{"compound": "a-GaZnO (Ga:Zn = 1:5)", "system": "Zn atom (bonded to 4 O; 3.90 Å from the defect) at interstitial H (charge -1; as H on metal; nearest metals Zn at 1.6 Å, Ga at 2.6 Å, Zn at 2.7 Å, Zn at 3.0 Å and Ga at 3.0 Å)", "method": "DFT (r2SCAN)", "remark": "not checked against measurements; a learned potential made the glass; usually not the lowest form at this charge; includes a lasting rearrangement of the glass; without the cell's charged background, about 0.2 eV higher per unit of positive charge; with the core hole its sign may differ", "initial-state Zn 1s binding energy relative to the average for zinc in the defect-free film [eV]": -0.17, "change in the atom's initial-state Zn 1s binding energy on introducing the defect [eV]": -0.06}